crystal, system, method, remark, result
amorphous SiO2 with 4.1 OH per nm², "band of the Si-O stretch of O bonded to Hf and Si (mixed with the Si-O stretch of OH bonded to Si; the lower in wavenumber of 2 such; 4 modes per cell) at the reacting site after the step O-H* + (O)2Hf(C5H5)(NMe2)* → (O)3Hf(C5H5)* + HNMe2 (earlier: HfCp(NMe2)3 binds at O-H and loses NMe2 as HNMe2, then the grafted group loses NMe2 as HNMe2 to another O-H), 1.5 nm² cell", r²SCAN+rVV10, "such values missed their lab check in r2SCAN+rVV10; one small patch, and a learned potential made the glass; the product may have lower forms", ω_harm (intensity-weighted mean) 945 cm^-1; harmonic wavenumber ν̃ of the deuterated analogue (D instead of H) 940 cm^-1
H-passivated Si(100)-2×1 surface made up of H–Si–Si–H dimers, "band of the rock of CH3 bonded to Al (the higher in wavenumber of 2 such; one mode per cell) at the reacting site after the step Si-H* + AlMe3 → Si-AlMe2* + CH4, lateral cell size 1.2 nm²", r²SCAN+rVV10, the product may have lower forms, ω_harm 729 cm^-1; harmonic wavenumber ν̃ of the deuterated analogue (D instead of H) 605 cm^-1
β-Si3N4(0001) with 6.0 NH2 and 6.0 NH per nm², "gain peak (mostly the bend of NH bonded to two Si) in the infrared difference spectrum (after less before, reacting groups only, field normal to the surface, 20 cm-1 line width) of the step N-H* + SiPh(OMe)3 → N-SiPh(OMe)2* + MeOH, 1.5 nm² cell", r²SCAN+rVV10, such values missed their lab check in r2SCAN+rVV10; the product may have lower forms, ω_harm 1237 cm^-1